First-principles data

With PBE, we obtain for YCrB4 (space group Pbam, No. 55) an energy of formation of -0.67 eV/atom.
With rSCAN, we obtain for wurtzite silicon carbide ((0001)-plane biaxial strain: +1.5%) an energy relative to the unstrained cell of 8.839 meV/atom and a mean in-plane stress, positive in tension of 8.924 GPa.
With rSCAN, we obtain for a sheet of ScSbSeTe2 (on the lattice of AsSbSeTe2) an ionization energy of 5.46 eV.
Calculations on barium tritelluride (space group P-421m, No. 113) with PBEsol (remark: doubtful) yield a static permittivity of 62.6.
Calculations on In2GaAlN4 (space group Pmm2, No. 25) with HSE06 yield a calculated band gap of 1.46 eV.
With LAK, we obtain for HfMo3N4 (space group P2/m, No. 10) a density of states within about 0.2 eV of the Fermi level of 0.441 states/eV per atom.
With r2SCAN, we obtain for SnSiO4 (space group P321, No. 150) a mean electron mass of 0.53 m_e.
Calculations on La2Ag4PbGa (space group R-3m, No. 166) with LDA yield an energy of formation of -0.32 eV/atom.
Calculations on cubic Laves phase Be2Ta (under an applied pressure of 9 GPa) with SevenNet-l3i5 (machine-learned potential) yield a bulk modulus of 222 GPa.
With r2SCAN, we obtain for Y3ScIn2N6 (space group Pmmm) (+1% biaxial strain in the (001) plane) a longest distance from N to its first shell of neighbours of 2.442 Å and a strain normal to the (001) plane of -0.505 %.
Calculations on TiSiO4 (space group R-3m) with SevenNet-0+D3(BJ) (machine-learned potential) yield an energy of formation of -2.82 eV/atom.
With PBEsol, we obtain for Cd4Mg2SeS5 (space group P3m1) a lowest optical phonon at the zone centre (negative if imaginary) of 24.59 cm⁻¹.